| Formula | System | Method | Remark | Result |
|---|---|---|---|---|
| V_C near the 4H-SiC/SiO2 interface, SiO2 on both polar faces | 1.3 Å into the 4H-SiC from interface 1, the Si face, (0001), of 4H-SiC against SiO2, at a site bonded to 4 Si | r2SCAN | one site in one model; includes a wider rearrangement of the stack; the same calculation in HSE06 missed its lab check | E_t − E_v (0/-2), 4H-SiC 2.35 eV |
| interstitial H defect in the near-interface region of an Al2O3/4H-SiC(0001) stack | 3.7 Å into the amorphous Al2O3 from interface 1, the Si face, (0001), of 4H-SiC against Al2O3, bonded to 1 O at charge +1, bonded to 2 Al at charge -1 | r2SCAN | one site in one model; a metastable level in HSE06; its depth differs with its charge; the same calculation in HSE06 missed its lab check | E_t − E_v (0/-1), 4H-SiC 0.12 eV |